First-principles data

| Crystal | Space group | Method | Result |
|---|---|---|---|
| tetragonal La2Pd3AuGa4 | P-4m2, #115 | r2SCAN | unscreened Drude ħω_p 4.50 eV; lowest principal unscreened plasma frequency 3.29 eV; energy of the lowest-lying plasmon 12.33 eV; plasmonic figure of merit −ε′/ε″ at 633 nm 0.58; solar absorptivity of the opaque material 34 %; visible transmittance T_vis at a film thickness of 10 nm 36 % |
| CaYTeSe | R3m | r2SCAN+rVV10 | unscreened Drude ħω_p 3.89 eV; lowest principal unscreened plasma frequency 3.14 eV; energy of the lowest-lying plasmon 1.78 eV; spectral width of the transmission window above the plasmon 0.00 eV; solar absorptivity of the opaque material 61 %; visible transmittance T_vis at a film thickness of 10 nm 82 % |